| Crystal | Symmetry | Case | Functional | Remark | Result |
|---|---|---|---|---|---|
| CuTiPSe5 | P-1 | Se vacancy, site 2i at 0.09 0.08 0.29, in the growth that favours it most | r2SCAN+rVV10 with HSE06 band edges | further charges may be stable | ΔHf (EF = E_VBM + Eg/2) 0.72 eV |
| bixbyite scandia | - | pair made of Zr substituting for Sc and Mg substituting for Sc | HSE | shallow levels aren't counted | most positive stable charge state 1 e; q_min (most negative stable charge) -2 e |
| BaAg₂In₅ (100) | Immm | BaAg₂In₅ termination above BaAg₂In₅ | r²SCAN | - | Ba surface-atom displacement along the outward normal, referenced to the slab center -0.03 Å; Ag surface-atom displacement along the outward normal, referenced to the slab center -0.09 Å |
| C49 titanium disilicide (001) | Cmcm | a half layer of TiSi₂ termination above TiSi₂ | r²SCAN | - | surface energy per unit area 1.8 J m⁻² |